First-principles data

- reaction CH3OH* → CH3* + OH* on δ-Ni2Si(100): non-spin-polarized r2SCAN+rVV10//rev-vdW-DF2 (remark: the same calculation in rev-vdW-DF2 missed its lab check; these minima needn't be the lowest) forward reaction barrier relative to the local minimum directly before the TS 1.395 eV, reverse barrier from the local minimum just after the transition state 1.056 eV
- *IrCl3 + *B → *IrCl2 + *BCl on Ir(111): non-spin-polarized r2SCAN+rVV10//rev-vdW-DF2 (remark: the same calculation in rev-vdW-DF2 missed its lab check; these minima needn't be the lowest) forward reaction barrier relative to the local minimum directly before the TS 0.605 eV, reverse barrier from the local minimum just after the transition state 1.342 eV
- the reaction N2* → 2 N* on C54-TiSi2(131): non-spin-polarized r2SCAN+rVV10//rev-vdW-DF2 in VASP (remark: the same calculation in rev-vdW-DF2 missed its lab check; these minima needn't be the lowest) forward reaction barrier relative to the local minimum directly before the TS 0.469 eV, reverse barrier from the local minimum just after the transition state 1.745 eV
- reaction cyclo[CH2CH2CH2CH2CH]* → cyclo[CH2CH2CH2CHCH]* + H* on TiN(100): non-spin-polarized r2SCAN+rVV10//rev-vdW-DF2 in VASP (remark: the same calculation in rev-vdW-DF2 missed its lab check; these minima needn't be the lowest) forward reaction barrier relative to the local minimum directly before the TS 1.161 eV, reverse barrier from the local minimum just after the transition state 0.535 eV
- reaction cyclo[CCHCHCHCH]* → cyclo[CCCHCHCH]* + H* on Al3Ta(110): non-spin-polarized r2SCAN+rVV10//rev-vdW-DF2 in VASP (remark: the same calculation in rev-vdW-DF2 missed its lab check; these minima needn't be the lowest) forward reaction barrier relative to the local minimum directly before the TS 1.230 eV, reverse barrier from the local minimum just after the transition state 0.275 eV
- reaction SiICH2CHCH2* → SiCH2CHCH2* + I* on CoSi2(111): non-spin-polarized r2SCAN+rVV10//rev-vdW-DF2 (remark: the same calculation in rev-vdW-DF2 missed its lab check; these minima needn't be the lowest) forward reaction barrier relative to the local minimum directly before the TS 0.151 eV, reverse barrier from the local minimum just after the transition state 0.030 eV
- reaction Me-amd* → CH3NC(CH3)NCH2* + H* on IrAl(110), Me-amd: N,N'-dimethylacetamidinate: non-spin-polarized r2SCAN+rVV10//rev-vdW-DF2 (remark: the same calculation in rev-vdW-DF2 missed its lab check; these minima needn't be the lowest) forward reaction barrier relative to the local minimum directly before the TS 0.515 eV, reverse barrier from the local minimum just after the transition state 0.729 eV